Computed values

When the noncentrosymmetric orthorhombic Pca2₁ polymorph of ZrO2 (on a (011) polar-phase template at -1% epitaxial strain, each phase in its own minimum-energy orientation) is calculated with DFT-LDA (remark: not checked against measurements), the relative energy (polar Pca2_1 film = 0) is 0.0 meV per formula unit.
We ran r2SCAN on rescaled RPBE geometries on interstitial sulfur (S_{i}) diffusion in Co (space group P6_3/mmc, No. 194) (ferromagnetically ordered) (remark: not checked against measurements; this functional tends to overestimate metals' moments) and found that its migration energy Em within the (001) plane excluding ZPE is 0.45 eV and its in-plane migration barrier in the (001) plane, ZPE-corrected with RPBE is 0.43 eV.
When an extra Br atom in amorphous WSi2 (mean over cells, no tunneling) is calculated with PBEsol + harmonic transition-state theory on rescaled r2SCAN geometries and vibrations (remark: not checked against measurements; a site's energy may be too low, if the glass itself settled; a most stable site has a host atom moved to another place, and a lower one may have been missed; mostly host atoms move at a saddle, so the prefactor is poor; leaves out a cell with no converged saddle; for H in metallic glasses such barriers are mostly above the measured ones; a learned potential made the glass; may be off by several orders of magnitude), the lg(D/(m²·s⁻¹)) at 25 °C is -73.0, the lg(D/(m²·s⁻¹)) at 100 °C is -59.7 and the lg(D/(m²·s⁻¹)) at 400 °C is -36.2.
We ran HSE06-D3(BJ)//r2SCAN+rVV10 on the etch step (*Si)(*SiH)2Si(CH3) + HCl(g) → (*Si)(*SiH)SiCl(CH3) + *SiH2 (HCl breaking the Si-Si chain bond) on Si(110), with one H on each top Si atom (1.25 nm² cell) (remark: not checked against measurements) and found that its pre-reaction adsorption energy (negative = favorable) is -0.20 eV, its ΔE_rxn from isolated reactants to product is 1.32 eV and its product energy relative to the separated reactants at the best site found is 0.81 eV.
We ran DD-RSH-CAM on interstitial manganese in galena (PbS) (remark: this charge state isn't settled) and found that its nearest-neighbor Mn-S distance (charge state +2) is 2.48 angstrom.
We ran LAK with a full core hole on r2SCAN geometries on an O atom (neighbours Zn at 1.96 Å (which has 4 O), Zn at 2.02 Å (4 O), Zn at 2.09 Å (4 O), In at 2.20 Å (6 O)) in melt-quenched amorphous InGaZnO4 (quench rate 3 K/ps) (defect-free quenched configuration #7, spectral broadening 1 eV, measured ZnO peak used as the energy calibration standard) (remark: such values missed their lab check; a learned potential made the glass) and found that its onset energy of the oxygen K-edge NEXAFS spectrum at the 0.25 Mb level is 531.91 eV, its center of gravity of the O K-edge absorption from 528 to 548 eV is 538.13 eV, its photon energy of the 1st of 2 absorption maxima at the oxygen K edge is 534.0 eV and its energy of the 2nd of 2 peaks in the O K-edge XANES is 536.5 eV.
We ran PBE0-D3(BJ)//ωB97X-D3(BJ) on the reactant complex of the gas-phase oxidative addition TaHCp2 + HF → TaH2Cp2F (total spin 1) (remark: not checked against measurements; strong spin-orbit coupling is left out) and found that its H_rel (298 K, separated reactants as zero) is -40.6 kJ mol⁻¹.
When a tetragonal-phase (P4mm) BaTiO3 (001) capacitor with a SrO-ended SrRuO3(001) lower electrode and a Pt(001) upper electrode, shorted (17 cation planes thick, ending in TiO2, cubic perovskite SrRuO3 and fcc Pt strained to fit the film, abrupt single-domain model, polarized away from the top interface, reached by spontaneous reversal from the opposite polarity, planes counted from the interface that the polarization points away from) is calculated with r2SCAN+rVV10 (remark: not checked against measurements), the plane-resolved DOS at E = EF in cation plane no. 7 is 2.9e-05 per eV per cation, the plane-resolved DOS at E = EF in cation plane no. 8 is 3.5e-07 per eV per cation, the plane-resolved DOS at E = EF in cation plane no. 9 is 5.1e-06 per eV per cation, the plane-resolved DOS at E = EF in cation plane no. 10 is 1.9e-07 per eV per cation, the plane-resolved DOS at E = EF in cation plane no. 11 is 3.1e-05 per eV per cation and the plane-resolved DOS at E = EF in cation plane no. 12 is 2e-06 per eV per cation.
We ran r2SCAN with semicore states on an O atom (bonded to 3 Ga at 1.87 to 2.07 Å) in amorphous Ga2O3 (defect-free, quenched sample 7) (remark: such values missed their lab check; a learned potential made the glass; the sign means little, as η is near 1) and found that its ¹⁷O quadrupole coupling C_Q (eQV_zz/h) is -4.72 MHz.
When a substitutional germanium impurity at the tantalum site in TaN (space group P-62m, No. 189) (lowest-energy inequivalent site) is calculated with DFT (r2SCAN), the Bader charge on Ge is 0.58 e, the atomic magnetic moment of germanium is 0 μ_B, the relaxation volume ΔV_rel is 0.7 Å³ and the d_min(Ge-N) is 2.14 angstrom.
We ran r2SCAN+rVV10 on SiH(CH3)3 adsorbed on the bare (100) surface of Cu (adsorbed as the whole molecule, 0.99 per square nanometre) and found that its surface deformation energy is 0.02 eV, its deformation energy of the adsorbate is 0.06 eV, its interaction energy between the distorted adsorbate and distorted surface is -0.84 eV and its Ec^nl contribution to E_ads is -0.36 eV.
When a defect pair of a substitutional strontium impurity at the lanthanum site and a substitutional hafnium impurity at the lanthanum site in hexagonal La2O3 (O site (4 × La, 2.37–2.45 Å), q = -2) is calculated with DFT (r2SCAN) (remark: such values missed their lab check), the defect-induced change in the 1s binding energy of one oxygen atom 3.5 Å from the center of the defect (initial-state model, relative to the perfect crystal) is 0.13 eV, the initial-state ΔEB(O 1s), defective minus perfect crystal, for a single atom 3.9 Å from the defect centre (lower signed value of 2 site types there) is -0.42 eV, the initial-state ΔEB(O 1s) w.r.t. perfect crystal (one atom at r = 3.9 Å from defect center, higher-valued of 2 site types at this r) is 0.08 eV and the defect-induced change in the 1s binding energy of one oxygen atom 5.2 Å from the center of the defect (initial-state model, relative to the perfect crystal) is -0.34 eV.